Computed values

HSE06 gives Ta2NbPd6Al3 in No. 65 a theoretical bandgap energy of 0.00 eV. MACE-MPA-0 (machine-learned potential) predicts that AgHg2BSe4 in No. 82 (+1.6% (001) biaxial strain, out-of-plane dimension fixed) (remark: without LO-TO splitting) has a highest optical phonon frequency at Γ of 459 cm⁻¹. HSE06 gives Ag2CdSnSSe3 in No. 8 a volume of 27.3 Å³ per atom. GFN1-xTB (tight binding) gives GaAl4P5 in I-4 (+1% biaxial strain in the (110) plane) a volume of 21.9 Å³ per atom.